Mg2MnO4 in Cmmm (evaluated at temperature T = 600 K) was studied in r2SCAN+U, where its frequency ω at which the normalized cumulative κL reaches 50% equals 153 1/cm and its frequency ω at which the normalized cumulative κL reaches 90% equals 382 1/cm.